Simulation summary

According to SevenNet-0 (machine-learned potential), SnSi4C3Ge2 (R3m) has an E_f of 0.33 eV atom⁻¹.
According to PET-OMat-S (machine-learned potential), AlInB6N8 (Cm) has an E_f of -0.73 eV atom⁻¹.
At the r²SCAN level, HfZrTi2O8 (P2) (remark: doubtful: it includes the strain energy of another functional's geometry) shows an E_f of -3.56 eV atom⁻¹.
At the PET-OMat-S+D3(BJ) (machine-learned potential) level, B1 rubidium chloride shows an E_f of -2.21 eV atom⁻¹. When it is measured, the formation enthalpy is -435.4 kJ/mol (B1, 298.15 K).
At the PBE+D3(BJ) level, BiSbTe3 (P21/m) shows an E_f of -0.18 eV atom⁻¹.
According to r²SCAN, WHf2MoS5Se3 (Pm) (remark: doubtful: it includes the strain energy of another functional's geometry) has an E_f of -1.03 eV atom⁻¹.
According to GGA-PBEsol, Ti5NiBPb2 (Amm2) has an E_f of -0.23 eV atom⁻¹.
At the SevenNet-l3i5 (machine-learned potential) level, Co2HfSi2 (I4/mmm) shows an E_f of -0.79 eV atom⁻¹.
According to DFT-LDA, cubic boron arsenide (F-43m) has an E_f of -0.04 eV atom⁻¹.
According to DFT-LDA, BaSrFe4P3Br3 (Amm2) (remark: doubtful: it includes the strain energy of another functional's geometry) has an E_f of -0.71 eV atom⁻¹.
At the r²SCAN+rVV10 level, Re3Co (P63/mmc) shows an E_f of -0.01 eV atom⁻¹.
According to PBE+D3, a 2D form of In3Ga3S2Se4 (Cm) (layer count 1) (remark: doubtful: it includes the strain energy of another functional's geometry) has an E_f of -0.54 eV atom⁻¹.
According to MACE-MPA-0 (machine-learned potential), a 2D form of Ti2Sn2S4Te3Se has an E_f of -0.66 eV atom⁻¹.
According to GGA-PBEsol, HfNiGeSi (Pmn21) has an E_f of -0.50 eV atom⁻¹.
At the r²SCAN level, Hf2ZrCN2 (Pm) shows an E_f of -1.76 eV atom⁻¹.
At the DFT-LDA level, Nb5Te4 (I4/m) (remark: doubtful: it includes the strain energy of another functional's geometry) shows an E_f of -0.36 eV atom⁻¹.